DFT results

compound  symmetry  system  theory  result
BiIn2SbTe6  Cm  +4.5% shear strain between [100] and [010]  rVV10  strain energy per atom 1.433 meV/atom; σ_shear 0.298 GPa
Zn3S2Se  R3m  +3% (0001) biaxial strain  LDA  strain energy per atom 15.84 meV/atom; mean in-plane stress (negative in compression) 4.044 GPa
Ca6S5Se  C2/m  -3% uniaxial strain along [100]  MACE-MPA-0 (machine-learned potential)  strain energy per atom 5.859 meV/atom; uniaxial stress σ (positive in tension) -2.587 GPa
ZnCdSSe  Pmm2  +2.4% biaxial strain in (001), no Poisson relaxation  Stillinger-Weber (force field)  strain energy per atom 13.01 meV/atom; mean in-plane stress (negative in compression) 3.519 GPa
InSc2YN4  Pmmm  +2.25% biaxial strain in (010), no Poisson relaxation  r2SCAN  strain energy per atom 16.54 meV/atom; mean in-plane stress (negative in compression) 9.142 GPa
NiTa  P4/nmm  +1.5% (001) biaxial strain  EAM (force field)  strain energy per atom 1.567 meV/atom; mean in-plane stress (negative in compression) 1.166 GPa
ZnMgO2  R3m  -1% (0001) biaxial strain  PET-MAD-S 1.6 (machine-learned potential)  strain energy per atom 1.812 meV/atom; mean in-plane stress (negative in compression) -2.589 GPa
2H-silicon carbide  P6_3mc  under uniaxial strain of -4.5% in the [0001] direction, other dimensions fixed  mBEEF  strain energy per atom 39.72 meV/atom; uniaxial stress σ (positive in tension) -27.99 GPa